Simulation summary

compound, symmetry, system, theory, remark, "E_seg at the site nearest the fault plane, negative for binding [eV]", "ΔE_seg (most favorable site near the fault, negative = segregation favored) [eV]"
TaSi2, "P6222, no. 180", "Mo_Ta at the (0001) stacking fault, with a shift of 1/6[2-1-10]", PBEsol on r2SCAN geometries, not checked against measurements, 0.028, -0.049